Calculated properties

Formula, Space group, Method, Result
RbLiY2Se4, Cmcm, r2SCAN+rVV10, volume per atom 26.6 Å³ per atom
glaserite-type K3YbV2O8, -, r2SCAN meta-GGA, electron effective mass in the ab plane 34 mₑ
KMgTiCl6, C2/c, HSE06 hybrid DFT, calculated minimum direct band gap 2.77 eV
Ta3VCr7Al, P3m1, r2SCAN meta-GGA, N(E_F) 0.66 per eV per atom